First-principles data

DFT (LDA) gives the (100) surface of Rb3AuSn4 in Pmmn (7.1 Å film) an ionization energy of 2.86 eV. TASK predicts that Cl substituting for S in Al2SSe2 in I41md (1 in 6) (remark: doubtful) has a net spin moment of the cell of 1.011 μB.